DFT results

Ga7As4Sb3 in R3m, on the lattice of Al7As4Sb3; DFT (PBEsol); computed energy band gap 0.0 eV
Ba2CaNbO6 in C2/m, [100] axis strained uniaxially by -3%; MS-PBEl; computed energy band gap 0.0 eV
RaSnO3 in Pm-3m; OFR2; computed energy band gap 0.5 eV
Ca6ZrSe8 in Fm-3m, -1.5% isotropic strain within the (001) plane; AM05; computed energy band gap 1.6 eV
CsRb3K2As2 in P3m1, [0001] axis strained uniaxially by -1%; DFT (PBEsol); computed energy band gap 0.0 eV
FeNi5 in P4/mmm; HSEsol; computed energy band gap 0.0 eV
arsenopyrite FeAsS, at p = 3 GPa; DFT-LDA; computed energy band gap 0.7 eV [expt.: FeAsS (P21/c) at ambient pressure: band gap 0.78 eV]
anti-ThCr2Si2-type La2BiO2, applied [001]–[100] shear of +1.12%; HSE06 hybrid DFT; computed energy band gap 0.0 eV
L21 TaFe2Al, at p = 8 GPa; LC-ωPBE; computed energy band gap 6.4 eV
SrAl2Te4 in Cccm; HSE06 hybrid DFT; computed energy band gap 2.3 eV
Ti3Pt2Al in P4/mmm; HSEsol; computed energy band gap 0.0 eV
GaAl3P3As in Pm; GW (G0W0@HSE06); computed energy band gap 2.5 eV
BeCd4SSe4 in R3m; r²SCAN+D4+SOC; computed energy band gap 1.2 eV
ZnAl4As4S in R3m, +2.4% biaxial strain in the (0001) plane; r2SCAN meta-GGA; computed energy band gap 1.8 eV
Ge3Si7 in R3m, +1.5% isotropic strain within the (0001) plane; GFN1-xTB (tight binding); computed energy band gap 0.4 eV [expt.: Si0.7Ge0.3 (alloy, amorphous): optical gap 1.55 eV (film, hydrogenated (a-Si1-xGex:H), glow discharge)]
pyrite-type PtP2 in Pa-3; DFT-LDA; computed energy band gap 1.2 eV